First-principles data

TlPbRbBr6(11-20) (P312, #149), film thickness 3.8 Å
functional: PBEsol
IP: 6.49 eV

L10 AlTi, substitutional Mg on the Al site, x_Mg = 6.25%
functional: r2SCAN
unit-cell edge length a: 2.822 Å
unit cell dimension c: 4.072 Å
average of the 12 shortest interatomic distances from the doping site: 2.887 Å
volume change per atom: 0.985 %

TiBiAl2O6 (R3), Hf substituting for Ti, 1 in 4
functional: PBEsol
density of states N(E) averaged over approximately EF ± 0.4 eV: 0.306 states/eV per atom
spin polarisation of the electronic states near the Fermi level: 87.80 %
total spin magnetic moment of the cell: 3.971 Bohr magnetons
highest spin magnetic moment among all atomic sites: 0.877 Bohr magnetons

BiIn2SbTe4 (P2/m, #10), substitutional I on the Te site (next to 2 Bi, 3 In and 1 Sb), 1 in every 16 substituted
functional: SevenNet-l3i5+D3(BJ) (machine-learned potential)
substitution energy: -0.27 eV

MgZn4Se4Te (Cm), (010) surface, 8.2 Å film
functional: HSE06
IP: 6.29 eV

Al2In5Sb7 (Imm2, #44), substitutional Si on the Sb site (site 3 of 4), 1 in every 14 substituted
functional: r2SCAN
unit-cell edge length a: 4.521 Å
b: 31.77 Å
unit cell dimension c: 6.394 Å
average of the 4 shortest interatomic distances from the doping site: 2.588 Å
volume change per atom: -1.809 %

CuBaO2 (P3121, #152)
functional: r2SCAN+D3(BJ)
density of states N(E) averaged over approximately EF ± 0.4 eV: 0.514 states/eV per atom

ZrTa2Pt2Se10 (P3m1), Bi substituting for Pt (site 2 of 2), 1 in 6
functional: LDA
density of states N(E) averaged over approximately EF ± 0.4 eV: 0.362 states/eV per atom